First-principles data

Within transition-state theory on rev-vdW-DF2//r²SCAN+rVV10, the reaction [C4H9O3P]H* + Ru(EtCp)2 → [C4H9O3P]Ru(EtCp)* + EtCpH (Ru(EtCp)2 = bis(ethylcyclopentadienyl)ruthenium) at a full inhibitor layer of butylphosphonic acid (bound by BuPO3H2 + H* → PC4H10O3* + H2; 5.1 per nm²), less one molecule per cell, on Si(100)-(2×1), with one H on each dimer atom (1.18 nm² cell, gas at 10 Pa) (remark: not checked against measurements; a higher saddle may lie on the way; with estimated vibrations) is found to have a log10(r_net / s⁻¹) per site at 150 °C, competing reactions neglected of -44.9, a log10(r_net / s⁻¹) per site at 250 °C, competing reactions neglected of -37.0 and a log10(r_net / s⁻¹) per site at 350 °C, competing reactions neglected of -31.6.
the reaction HfCl2(OH)2⁺(g) → HfCl(OH)2(g) + Cl⁺(g) was studied in ωB97M-V//ωB97X-D3(BJ) (remark: not checked against measurements), where its energy of dissociation at 0 K equals 7.65 eV.
Within harmonic transition-state theory on optB88-vdW//rev-vdW-DF2, CH3CH2CH2(ads) → CH3CHCH2(ads) + H(ads) on the Ir(211) surface (remark: the same calculation in rev-vdW-DF2 missed its lab check on barriers) is found to have a log10 of the forward rate constant in s⁻¹ at 200 °C of 10.1, a log10 of the forward rate constant in s⁻¹ at 300 °C of 10.6, a log10 of the forward rate constant in s⁻¹ at 400 °C of 10.9 and a log10 k_b (s⁻¹ per site, unit coverages) at 300 °C of 3.7.
Within transition-state theory on HSE06-D3(BJ)//r²SCAN+rVV10 with a ωB97M-V cluster correction, the etch step (*N)2(*NH)Si(OH) + HCl(g) → (*N)(*NH)SiCl(OH) + *NH (HCl breaking the Si-N back bond (to *N)) on OH/NH-terminated β-Si3N4(0001) (6.0 OH/nm², 6.0 NH/nm²) (computational cell spanning 1.50 nm² in the surface plane) (remark: r2SCAN+rVV10 missed its lab check on barriers; the surface is metastable, as it has a lower form) is found to have a log10 of the reaction rate per free site in s⁻¹ from the gas phase at 1 Torr and 25 °C of -44.4, a log10 of the reaction rate per free site in s⁻¹ from the gas phase at 1 Torr and 250 °C of -24.4, a log10 of the reaction rate per free site in s⁻¹ from the gas phase at 1 Torr and 600 °C of -13.6, a log10 of the elementary-step rate constant in s⁻¹ from the adsorbed state at T = 25 °C of -39.7, a log10 of the elementary-step rate constant in s⁻¹ from the adsorbed state at T = 250 °C of -17.5 and a log10 of the elementary-step rate constant in s⁻¹ from the adsorbed state at T = 600 °C of -5.6.
CoCl2* + Si(CH3)3* → CoCl* + SiCl(CH3)3* on Co(0001) was studied in r²SCAN+rVV10//rev-vdW-DF2 (remark: the same calculation in rev-vdW-DF2 missed its lab check; the saddle is only one stage's, and another may be higher; DFT didn't follow the whole path), where its transition-state energy relative to the separately adsorbed reactants equals 1.74 eV.
Within RPBE-D3//r²SCAN+rVV10, AlMe2Cl adsorbed on AlN(0001), with NH2 on three in four of the top Al atoms and NH3 on the rest (coverage 1.00 per nm², intact) (remark: not checked against measurements; the slab has an unscreened polarization field; counts from the monomer, though the vapour can be largely dimers) is found to have a binding energy to the surface (negative if bound) of -1.31 eV.
Within harmonic transition-state theory on rev-vdW-DF2, splitting of chemisorbed Al(CH3) into a aluminum adatom and adsorbed CH3 on Al3Sc(111) with a mixed aluminum/scandium termination (remark: this method missed its lab check on barriers; a stray imaginary mode, so a lower structure may lie near) is found to have a log10 of the forward rate constant in s⁻¹ at 200 °C of 1.0, a log10 of the forward rate constant in s⁻¹ at 300 °C of 3.2, a log10 of the forward rate constant in s⁻¹ at 400 °C of 4.7 and a log10 k_b (s⁻¹ per site, unit coverages) at 300 °C of 6.4.
Within ωB97M-V//ωB97X-D3(BJ), the gas-phase ion-pair formation e⁻ + GaMe(OH2) → Ga(OH2)⁺ + CH3⁻ + e⁻ (remark: not checked against measurements) is found to have a thermochemical threshold at 0 K of 7.70 eV.
Within RPBE//rev-vdW-DF2, the reaction MoCp(CO)2(NO)* → MoCp(CO)2* + NO* on Mo(110) (remark: an earlier saddle may be higher; it probably has a faster way to split) is found to have an activation energy from the adsorbed reactant of 0.55 eV and a transition-state level on the energy profile, with the gas-phase reactant as zero of -2.95 eV.
gaseous PMe(OSiMe3) (name: methyl(trimethylsiloxo)phosphorus) was studied in ωB97M-V//ωB97X-D3(BJ) (remark: not checked against measurements), where its adiabatic electron affinity equals 0.63 eV.
Within PBEsol, Sb substituting for Si at the coincidence interface of Si-terminated CoSi2(111) with β-Si3N4(0001) (one solute atom per 0.49 nm², matched at 4:1 surface cells, rotated by 0°, Si3N4 strained by -1.2% and -1.2%) (remark: not checked against measurements; an idealized interface, with no sites tried inside the Si3N4) is found to have a solute binding energy at the most stable site relative to a substitutional site in bulk CoSi2, negative if bound of -0.22 eV.
The reaction Hf(NMe2)4 → Hf(NMe2)3* + NMe2* (with further changes of bonds; Hf(NMe2)4 = tetrakis(dimethylamido)hafnium) on hydroxylated monoclinic HfO2(-111), with 2.3 terminal OH and 2.3 bridging OH per nm² (1.31 nm² cell, gas at 10 Pa) was studied in transition-state theory on HSE06-D3(BJ)//r²SCAN+rVV10 (remark: r2SCAN+rVV10 missed its lab check on sticking probabilities; other bonds change too; with estimated vibrations), where its log10(r_net / s⁻¹) per site at 150 °C, competing reactions neglected equals 3.3, its log10(r_net / s⁻¹) per site at 250 °C, competing reactions neglected equals 4.1, its log10(r_net / s⁻¹) per site at 350 °C, competing reactions neglected equals 4.0 and its log10(r_net / s⁻¹) per site at 450 °C, competing reactions neglected equals 4.0.
Within B2GP-PLYP-D3(BJ)//ωB97X-D3(BJ), the gas-phase ion-pair formation e⁻ + TeH(SMe) → Te(SMe)⁺ + H⁻ + e⁻ (remark: not checked against measurements; a ground state's spin is unsure) is found to have a thermochemical threshold at 0 K of 10.06 eV.
Within r²SCAN-D4//ωB97X-D3(BJ), the gas-phase dissociation ZnEt(nBu) → ZnEt + nBu (remark: not checked against measurements) is found to have a bond cleavage energy at 0 K of 2.63 eV.
Within HSE06+rVV10 on r²SCAN+rVV10 geometries, single zirconium adatom on suspended monolayer MoSe2 (1H polytype) without defects (remark: not checked against measurements; assumes that the spin changes freely; a lower state that displaces an atom of the sheet isn't counted) is found to have an E_b for penetration through the sheet, from the most stable site of 1.50 eV.
Within r²SCAN, an O atom (bonded to 2 In, 1 Ga and 1 Zn; to 1 In, 1 Ga and 1 Zn without the defect; 2.40 Å from the defect) at an O vacancy (charge 0; the missing O was bonded to 1 In and 3 Ga; nearest metals Ga at 1.4 Å, Ga at 1.5 Å, Ga at 2.4 Å, In at 2.4 Å and Ga at 3.2 Å) in amorphous mixed oxide of indium, gallium and zinc in the atomic proportions 1:3:2 (remark: such values missed their lab check; a learned potential made the glass) is found to have an electric quadrupole coupling constant C_Q of the O-17 nucleus of 1.00 MHz and an electric field gradient asymmetry parameter of 0.28.
Within HSE06, interstitial O (O_i) in bixbyite indium sesquioxide (global-minimum configuration found for each charge state) (remark: the supercell may bias an open shell's anisotropy; not checked against measurements) is found to have a minimum dE_f/dε over defect orientations for biaxial tensile strain in the (001) plane, q = +1, E_F at the VBM of -127 meV/%, a largest (most positive) strain derivative of the formation energy among defect orientations, (001) biaxial tension, charge state +1, Fermi level at the valence band maximum of -69 meV/%, a minimum ∂E_form/∂ε over orientations, uniaxial tension along [110] with lateral relaxation, charge state +1, Fermi level at E_v of -76 meV/% and a strain coefficient of the formation energy (tension positive) for uniaxial loading along [110] with free lateral relaxation, most positive over orientations, charge +1, Fermi level at E_V of -10 meV/%.
Within r²SCAN+rVV10, a free-standing (100) slab of cubic (Fm-3m) ZrO2 with 2 cation layers (both faces clean, not allowed to lower its symmetry) (remark: not checked against measurements; keeps its phase only while its symmetry is held; the k-mesh can miss a band edge) is found to have a mean IE of the two faces of 7.26 eV, a depth of the conduction band minimum below the vacuum level, averaged over both faces of 5.96 eV and a theoretical energy gap (counting any surface states) of 1.30 eV.
gaseous (COF)2 (name: oxalyl fluoride) was studied in binary-encounter-Bethe (BEB) theory on Hartree-Fock orbitals with an ωB97M-V threshold (remark: not checked against measurements), where its total electron ionization cross section at 15 eV equals 0.117 Å², its total electron ionization cross section at 20 eV equals 0.707 Å², its total electron ionization cross section at 30 eV equals 2.65 Å², its total electron ionization cross section at 50 eV equals 5.10 Å², its total electron ionization cross section at 70 eV equals 6.20 Å² and its total electron ionization cross section at 100 eV equals 6.74 Å².
Within RPBE on rescaled r²SCAN geometries, a freestanding 0.63 nm thick membrane with (110) surface orientation, made of cubic ruthenium monoaluminide (Pm-3m, no. 221) (3-atomic-layer slab, ordered O adsorption on the top side at a coverage of 7.9 × 10¹⁴ atoms/cm²) (remark: this method missed its lab check on elements' work functions) is found to have a work function Φ averaged over both faces of 5.15 eV.
The reaction Ru(acac)2(CO)2 → Ru(acac)2(CO)* + CO* (Ru(acac)2(CO)2 = bis(acetylacetonato)dicarbonylruthenium) on bare ruthenium(0001) (1.57 nm² supercell, gas pressure 10 Pa) was studied in transition-state theory on r²SCAN+rVV10 (remark: this method missed its lab check on sticking probabilities; the adsorbed molecule has a nearly broken bond; the product can fall back, so it assumes a further step that takes 1 s), where its log10(r_net / s⁻¹) per site at 150 °C, competing reactions neglected equals 0.8, its log10(r_net / s⁻¹) per site at 250 °C, competing reactions neglected equals 0.9, its log10(r_net / s⁻¹) per site at 350 °C, competing reactions neglected equals 1.0 and its log10(r_net / s⁻¹) per site at 450 °C, competing reactions neglected equals 1.0.
Within r²SCAN, rhombohedral LN (R3c, no. 161) (LiNbO3 prototype, fully relaxed shear in the (01-12)[01-1-1] slip system) is found to have a lowest Christoffel eigenvalue ρv² over all propagation directions at 15.8% shear strain of 2.8 GPa.
Within r²SCAN with HSE06 band edges, Ti at the In position (Ti_In) in rhombohedral IGZO (R3m, no. 160) (best-case growth conditions for incorporation, μ_Ti = -3.92 eV and μ_In = -0.02 eV with the elemental standard states as zero) (remark: not checked against measurements) is found to have an E_form at the VBM (q = +1) of -2.22 eV and a formation energy with the Fermi level at midgap of -0.71 eV.
Within HSE06 on r²SCAN geometries, a Ga atom (neighbours O at 1.86, 1.91, 1.92, 1.94 and 1.98 Å; nearest metal Zn at 2.74 Å; 4.76 Å from the defect) at an O vacancy holding one H (charge 0; as H on metal; the missing O was bonded to 1 In and 3 Ga; nearest metals Ga at 1.8 Å, Ga at 2.0 Å, Ga at 2.4 Å, In at 2.5 Å and Ga at 3.3 Å) in amorphous In-Ga-Zn oxide (In:Ga:Zn = 1:4:1) (remark: not checked against measurements; a learned potential made the glass; this method's Ga and In couplings were 30 to 70% too small in two measured radicals; the isotropic part lacks core polarization; this form is never the stable one in HSE06) is found to have a ⁶⁹Ga isotropic hyperfine coupling constant of 41.7 MHz, a ⁶⁹Ga hyperfine tensor eigenvalue closest to zero of 38.9 MHz, a principal ⁶⁹Ga hyperfine coupling constant of intermediate magnitude of 39.4 MHz and a principal ⁶⁹Ga hyperfine coupling constant of largest magnitude of 46.9 MHz.